[r²SCAN] cubic NiAl (Pm-3m), C-O pair (both atoms off-center substitutionals on Ni sites), CsCl-type structure, 108-site supercell, pair separation 2.76 Å (ideal site separation 2.86 Å), 2 shared host neighbours, C coordinated by 1 Ni and 4 Al, O by 4 Al and 1 Ni: minimum O-Al distance = 1.97 Å, distance of the oxygen atom from its nominal lattice position = 1.20 Å